DFT results

At the r2SCAN+rVV10 level, a freestanding sheet of beta-GaS (thickness 1 layer) shows an ionization energy of 6.58 eV. Measurements on GaS (P63/mmc) find an ionisation energy of 6.5 eV.
At the HSEsol level, the (110) surface of Mg3ZnO4 (space group P4/mmm) (6.3 Å film) shows an ionization energy of 5.75 eV.
At the HSE06@PBE level, a (110)-oriented surface of ordered Mg0.5Zn0.5O (space group P4/mmm) (6.4 Å thick film) shows an ionization energy of 5.84 eV.
According to revPBE, the (010) surface of HfTiS4 (space group Pc) (12.4 Å film) has an ionization energy of 6.02 eV.
At the PBE0@PBE level, a (001)-oriented surface of ordered Hf0.5Zr0.5O2 (space group P21) (10.4 Å thick film) shows an ionization energy of 6.16 eV.
At the PBE level, a (11-20)-oriented surface of F6 Rb1 Sn1 Tl1 (space group P3m1) (9.3 Å thick film) shows an ionization energy of 7.85 eV.
According to PBEsol, the (11-20) surface of Ge2SiC (space group P3m1) (8.7 Å film) has an ionization energy of 4.52 eV.
At the LDA level, a sheet of SnSSe (space group Cm) (1 layer) (remark: doubtful) shows an ionization energy of 6.22 eV.
At the LDA level, a (11-20)-oriented surface of ordered AlP0.2As0.6Sb0.2 (space group R3m) (4.1 Å thick film) shows an ionization energy of 5.72 eV.
According to HSE06@PBE, a freestanding sheet of Se1 Te1 W1 (space group P-3m1) (3-layer slab) (remark: doubtful) has an ionization energy of 4.25 eV.
According to r²SCAN, a (010)-oriented surface of ordered Si0.5Sn0.5 (space group Imm2) (hydrogen-terminated film, 7.4 Å thick) has an ionization energy of 4.84 eV.
According to PBE, a (11-20)-oriented surface of O3 Sc1 Y1 (space group P3m1) (7.1 Å thick film) has an ionization energy of 4.51 eV.
At the r²SCAN level, a freestanding sheet of S1 Sb3 Sc3 Se2 Te6 (remark: doubtful) shows an ionization energy of 4.28 eV.
At the revPBE+D3(BJ) level, a (100)-oriented surface of ordered GaSe0.5S0.5 (space group Pmn21) (7.5 Å thick film) shows an ionization energy of 5.60 eV.
According to LDA, a (001)-cut slab of O2 Ti1 (≈9-Å-thick layer) has an ionization energy of 6.74 eV.
At the PBE level, a (100)-oriented surface of As2 Ga3 N1 (space group Imm2) (5.7 Å thick film) shows an ionization energy of 5.14 eV.
According to PBEsol, a (010)-oriented surface of ordered Al0.25Ga0.75As (space group Cm) (9.9 Å thick film) has an ionization energy of 5.15 eV.
According to r²SCAN, a freestanding sheet of ordered GaTe0.5Se0.5 (space group P3m1) (3-layer slab) (remark: doubtful) has an ionization energy of 5.67 eV.
At the PBE level, a (100)-cut slab of F4 Ga1 Rb1 (thickness ≈ 7 Å, indices referred to the ordered cell, H substituted for the outermost F) shows an ionization energy of 7.25 eV.
According to LDA, a sheet of 4H-SnS2 (space group P63mc) (4 layers) (remark: doubtful) has an ionization energy of 6.94 eV. As measured, SnS2 (P-3m1) has an ionisation energy of 6.44 eV (single crystal, 300 K, slight surface contamination, possible band bending, XPS).
According to rev-vdW-DF2, a sheet of PbGeS3 (space group P21/c) (2 layers) has an ionization energy of 6.09 eV.
According to vdW-DF-C09, a (010)-oriented surface of O5 Ta2 (space group Pmmn) (19.5 Å thick film) has an ionization energy of 5.43 eV.
According to r2SCAN+rVV10, a freestanding sheet of ordered Hf0.5Ti0.5SSe (space group Cm) (2-layer slab) has an ionization energy of 5.90 eV.
According to LDA, a (010)-oriented surface of O7 Sc2 Si1 Ti1 (space group Cm) (4.3 Å thick film) has an ionization energy of 5.64 eV.
According to vdW-DF-cx, a sheet of Ge2TeSe has an ionization energy of 4.50 eV.
At the PW91 level, a freestanding sheet of S1 Te1 W1 (space group P-3m1) (3-layer slab) (remark: doubtful) shows an ionization energy of 3.69 eV.
According to PBEsol, a (11-20)-oriented surface of ordered Ga0.25Al0.75N (space group P3m1) (4.7 Å thick film) has an ionization energy of 5.46 eV.
According to PBE, a (001)-cut slab of B1 H4 Rb1 (thickness ≈ 10 Å, indices referred to the ordered cell, Cl substituted for the outermost H) has an ionization energy of 3.82 eV.
According to PBEsol, the (110) surface of chalcopyrite MgSiN2 (space group I-42d) (4.9 Å film) has an ionization energy of 5.06 eV.
According to r²SCAN, a (001)-oriented surface of Mg1 O2 Sr1 (space group Pnma) (11.4 Å thick film) has an ionization energy of 5.75 eV.
According to optB88-vdW, a (010)-oriented surface of Ge2 Sb2 Te5 (space group Cm) (6.0 Å thick film) has an ionization energy of 4.42 eV.
At the HSE06@PBE level, a freestanding sheet of CdI2-type SnSe2 (3-layer slab) shows an ionization energy of 6.33 eV.